First-principles data

Al6 Cd4 O12 S1 (space group I-43m), uniaxial strain ∥ [111]: -3%
functional: PET-OMat-S+D3(BJ) (machine-learned potential)
energy relative to the unstrained cell: 4.057 meV/atom
uniaxial stress, positive in tension: -2.725 GPa

LiCaMg2 (space group P4/mmm), +3.6% biaxial strain in the (001) plane, other dimensions held
functional: SCAN
remark: doubtful
energy relative to the unstrained cell: 10.86 meV/atom

anti-CdCl2-type dicesium oxide, +2.4% equibiaxial strain in (0001), other strain components zero
functional: PBEsol
energy relative to the unstrained cell: 3.372 meV/atom
mean in-plane stress, positive in tension: 0.630 GPa

trigonal tellurium, +1.5% (0001) biaxial strain
functional: SevenNet-l3i5+D3(BJ) (machine-learned potential)
energy relative to the unstrained cell: 0.764 meV/atom
mean in-plane stress, positive in tension: 0.243 GPa

CsCl-type lithium auride, +2.4% [001]/[110] shear strain
functional: PET-OMat-S (machine-learned potential)
energy relative to the unstrained cell: 1.014 meV/atom
shear stress: 0.892 GPa

As1 Ga2 In4 P5 (space group Pm), +1% (100) biaxial strain
functional: PBE
energy relative to the unstrained cell: 1.376 meV/atom
mean in-plane stress, positive in tension: 0.905 GPa

Fe1 Ni9 Pt2 (space group P4/mmm), uniaxial strain ∥ [001]: -1%
functional: EAM (force field)
energy relative to the unstrained cell: 0.304 meV/atom
uniaxial stress, positive in tension: -0.858 GPa

VPd3Ni2SiGe2 (space group Pm), +2.4% biaxial strain in the (001) plane
functional: SevenNet-0 (machine-learned potential)
energy relative to the unstrained cell: 6.791 meV/atom
mean in-plane stress, positive in tension: 3.200 GPa

Ba2 O6 Ti1 Zr1 (space group P4/mmm), uniaxial strain ∥ [100]: +2%
functional: PET-OMAD-S (machine-learned potential)
energy relative to the unstrained cell: 4.135 meV/atom
uniaxial stress, positive in tension: 4.849 GPa

ferroelectric lithium metaniobate (space group R3c), +2.4% equibiaxial strain in (11-20), other strain components zero
functional: PBE
energy relative to the unstrained cell: 8.724 meV/atom
mean in-plane stress, positive in tension: 5.211 GPa

BST 50/50 (space group R3m), +2% (0001) biaxial strain
functional: rigid-ion Morse (force field)
remark: doubtful
energy relative to the unstrained cell: 11.23 meV/atom
mean in-plane stress, positive in tension: 6.947 GPa

fluorite-type Al2Cu (space group Fm-3m), -0.5% biaxial strain in the (111) plane
functional: EAM (force field)
energy relative to the unstrained cell: 0.666 meV/atom
mean in-plane stress, positive in tension: -1.403 GPa

Fe1 Ni6 Pt1 (space group Pmm2), +2% (010) biaxial strain
functional: EAM (force field)
energy relative to the unstrained cell: 7.988 meV/atom
mean in-plane stress, positive in tension: 5.716 GPa

tungsten(IV) sulfide, sheet, +0.75% in-plane biaxial strain
functional: r2SCAN
energy relative to the unstrained cell: 1.739 meV/atom
mean in-plane stress, positive in tension: 1.405 N/m

SiO2 (space group P6222), +4.5% uniaxial strain along [1-100], other dimensions held
functional: BKS (force field)
energy relative to the unstrained cell: 20.68 meV/atom
uniaxial stress, positive in tension: 10.63 GPa

MoS2, sheet, +0.8% uniaxial strain in its plane, at right angles to a shortest lattice vector
functional: PET-OMAD-S (machine-learned potential)
energy relative to the unstrained cell: 0.464 meV/atom
uniaxial stress, positive in tension: 0.787 N/m

Cs1 Ga7 (space group R-3m), uniaxial strain ∥ [0001]: +2%
functional: PET-OMat-S (machine-learned potential)
energy relative to the unstrained cell: 1.907 meV/atom
uniaxial stress, positive in tension: 1.176 GPa

MgInAlO4 (space group R3m), +1.6% biaxial strain in the (0001) plane
functional: r2SCAN
energy relative to the unstrained cell: 5.163 meV/atom
mean in-plane stress, positive in tension: 4.660 GPa

wurtzite gallium mononitride (space group P63mc), +0.5% (0001) biaxial strain
functional: GFN1-xTB (tight binding)
energy relative to the unstrained cell: 0.448 meV/atom
mean in-plane stress, positive in tension: 1.086 GPa

ordered W0.25Mo0.75Ru3 (space group Pmm2), uniaxial strain ∥ [001]: -2%
functional: PET-OMat-S (machine-learned potential)
energy relative to the unstrained cell: 4.651 meV/atom
uniaxial stress, positive in tension: -5.703 GPa

B2 Fe1 Ni1 (space group Pmn21), +6.75% [001]/[010] shear strain
functional: PBE
energy relative to the unstrained cell: 14.48 meV/atom
shear stress: 8.592 GPa

Ge1 Pt2 Ru2 Si3 (space group Pm), +1.5% (001) biaxial strain
functional: PET-OMAD-S (machine-learned potential)
energy relative to the unstrained cell: 6.412 meV/atom
mean in-plane stress, positive in tension: 4.614 GPa

Ba2MnCdO4 (space group P4/mmm), +2.4% biaxial strain in the (001) plane
functional: MACE-MPA-0 (machine-learned potential)
energy relative to the unstrained cell: 6.956 meV/atom
mean in-plane stress, positive in tension: 2.350 GPa

cadmium difluoride, sheet, uniaxial strain ε_xx = +3.2%, x ∥ shortest lattice vector
functional: RPBE
energy relative to the unstrained cell: 4.412 meV/atom
uniaxial stress, positive in tension: 1.145 N/m

ordered Ga0.75Al0.25P (space group Amm2), -0.75% (001) biaxial strain
functional: PET-OMat-S (machine-learned potential)
energy relative to the unstrained cell: 0.964 meV/atom
mean in-plane stress, positive in tension: -0.994 GPa

Li1 O6 Rb1 Ta2 (space group Pmm2), uniaxial strain ∥ [100]: +2%
functional: PET-OMAD-S (machine-learned potential)
energy relative to the unstrained cell: 5.065 meV/atom
uniaxial stress, positive in tension: 6.381 GPa

Ga1 In2 Sb3 (space group P3m1), +4.5% equibiaxial strain in (10-10), other strain components zero
functional: SevenNet-l3i5 (machine-learned potential)
energy relative to the unstrained cell: 32.24 meV/atom
mean in-plane stress, positive in tension: 3.085 GPa

Bi1 Te3 Y1 (space group R3m), +0.8% (0001) biaxial strain
functional: MACE-MPA-0+D3(BJ) (machine-learned potential)
energy relative to the unstrained cell: 0.844 meV/atom
mean in-plane stress, positive in tension: 0.502 GPa

vanadium(IV) selenide, sheet, +1% in-plane biaxial strain
functional: r2SCAN
remark: not the ground state; doubtful
energy relative to the unstrained cell: 1.816 meV/atom
mean in-plane stress, positive in tension: 0.896 N/m

beta-tin elemental silicon, uniaxial strain ∥ [110]: +3%
functional: PBE
remark: doubtful
energy relative to the unstrained cell: 7.911 meV/atom

Ge1 Ni1 Ru1 Si1 (space group P21), uniaxial strain ∥ [010]: +1%
functional: PW91
energy relative to the unstrained cell: 0.567 meV/atom
uniaxial stress, positive in tension: 1.414 GPa

Co6 Pd1 (space group C2/m), -3% (100) biaxial strain
functional: PBEsol
remark: doubtful
energy relative to the unstrained cell: 20.84 meV/atom